Within r²SCAN, an ordered substitutional alloy with C occupying 1/32 of the Si sites in Si (elemental silicon) (Fd-3m, #227) (I-43m Si31C cell, zero net charge, [111] tensile loading, transverse and shear stresses relaxed) is found to have a ΔV/V_0 at 1% tensile strain of 0.7 %, a ΔV/V_0 at 2.5% tensile strain of 1.7 %, a ΔV/V_0 at 5% tensile strain of 3.5 %, a ΔV/V_0 at 7.5% tensile strain of 5.4 %, a ΔV/V_0 at 10% tensile strain of 7.4 % and a ΔV/V_0 at 12.5% tensile strain of 9.5 %.
Within r²SCAN, AlN (P63mc) (wurtzite structure, under a constant hydrostatic pressure of 8 GPa, in tension along [2-1-10], other stresses relaxed, stress and strain counted from the hydrostatic state) is found to have a ΔV/V_0 at 13.8% tensile strain of 2.3 %, a ΔV/V_0 at 14.4% tensile strain of 2.0 % and a ΔV/V_0 at 14.7% tensile strain of 1.6 %.
TiN (titanium(III) nitride) (Fm-3m, #225) (uniaxial tension along [111] superimposed on a constant hydrostatic pressure of 4 GPa, other stress components relaxed, stress and strain relative to the hydrostatic state) was studied in r²SCAN (remark: past the first instability in r2SCAN), where its ΔV/V_0 at 32.5% tensile strain equals 21.9 %, its ΔV/V_0 at 35% tensile strain equals 24.0 %, its ΔV/V_0 at 37.5% tensile strain equals 26.0 %, its ΔV/V_0 at 40% tensile strain equals 28.0 %, its ΔV/V_0 at 42.5% tensile strain equals 29.8 % and its ΔV/V_0 at 45% tensile strain equals 31.5 %.
Within r²SCAN, SiO2 (P3121) (α-quartz structure, in shear on (11-20) along [0001], other stresses relaxed) (remark: the indices depend on the axes' setting, which may be turned 180° about c from the usual one) is found to have a shear-induced dilatation at 1.4% shear strain of 0.0 %, a shear-induced dilatation at 3.5% shear strain of 0.1 %, a shear-induced dilatation at 7% shear strain of 0.5 %, a shear-induced dilatation at 8.8% shear strain of 0.9 %, a shear-induced dilatation at 9.6% shear strain of 1.4 % and a shear-induced dilatation at 10.1% shear strain of 1.8 %.